Simulation summary

r2SCAN predicts that LiAlCl4 (space group I-4) has a mass density of 1.81 g/cm3, an E$_{hull}$ (compound itself excluded from the hull) of -30 meV/atom and an E$_{coh}$ of 3.63 eV atom⁻¹.

r2SCAN predicts that Y$_2$NbRu$_3$ (space group P4/mmm, No. 123) has a formation enthalpy of -0.36 eV atom⁻¹.

r2SCAN predicts that NdTiO$_2$N (space group P2$_1$2$_1$2$_1$, No. 19) has a mass density of 6.54 g/cm3.

r2SCAN predicts that Hg4Sb4O5Br6 (space group P21/c) has a computed Kane parameter E$_p$ for the transition across the lowest direct bandgap of 1.15 eV.

r2SCAN+rVV10 predicts that CsAuBrCl$_2$ (space group I4/mmm, No. 139) has a V/N of 30.7 Å3/atom.

a learned potential, which relaxed it where DFT didn't predicts that CaY5Cu2Zn2 (space group P4/mmm) has an equilibrium volume predicted by a machine-learned interatomic potential of 24.60 Å3/atom, an energy of formation from structural optimisation using only a machine-learning force field of -0.203 eV atom⁻¹ and an E$_{hull}$ (ML potential only, no DFT relaxation) of 47 meV/atom.

PBEsol predicts that Pt$_8$Si (space group Cmmm, No. 65) has a magnetization M of 0.00 μ_B/atom.

r2SCAN+rVV10 predicts that Zn$_2$(TeO$_3$)Cl$_2$ (space group Pccn, No. 56) has a total (electronic + ionic) dielectric constant of 7.9.

Boltzmann equation in PET-OMat, on a structure that the potential relaxed and DFT didn't predicts that YbB$_2$S$_4$ (space group I422, No. 97) (temperature: 300) has a fractional contribution of the wave-like channel to κ$_{ph}$ at room temperature from the BTE using a machine-learning potential (MLP) of 3 %, a relative weight of the four-phonon channel in the scattering of phonons that carry heat, from MLIP-based Boltzmann transport at room temperature of 5 % and a thermal-conductivity-weighted median phonon mean free path at room temperature from the BTE with a machine-learning interatomic potential of 23.0 nm.

r2SCAN predicts that KInCl2F2 (space group Cmcm) has a mass density of 3.13 g/cm3, an E$_{hull}$ (compound itself excluded from the hull) of 4 meV/atom and an E$_{coh}$ of 3.60 eV atom⁻¹.

r2SCAN+rVV10 gives K$_2$BrCl$_5$ (space group P2$_1$/c, No. 14) a formation enthalpy of -1.26 eV atom⁻¹.

r2SCAN+rVV10 gives YHg$_2$ (space group P6/mmm, No. 191) a net transport spin polarization along the majority-spin direction of 13 %, an rms group velocity of electrons at the Fermi energy of 7.05 10⁵ m/s, a minimum directional plasma frequency of 4.53 eV, a resistivity × mean free path (ρλ) of 13.1 10⁻¹⁶ Ω m², a resistivity times electron mean free path along the axis where the product is smallest of 8.4 10⁻¹⁶ Ω m² and a ρ$_{0λ}$ along the worst transport axis of 18.3 10⁻¹⁶ Ω m².

r2SCAN gives LaAcF$_6$ (space group Pm$\bar{3}$, No. 200) a magnetization M of 0.00 μ_B/atom.

r2SCAN predicts that LaIn2 (space group P6/mmm) has a formation enthalpy of -0.65 eV atom⁻¹.

r2SCAN predicts that CaInBr3 (space group Cmcm) has an optical dielectric constant calculated with r2SCAN of 4.05.

r2SCAN+rVV10 gives CsTaS$_3$ (space group P6$_3$mc, No. 186) an average electron effective mass of 1.65 m_0.